## BaCu2As2 [I4/mmm]
r2SCAN results
resistivity at 300 K of a square wire 8 nm wide in r2SCAN: 51.6 μΩ cm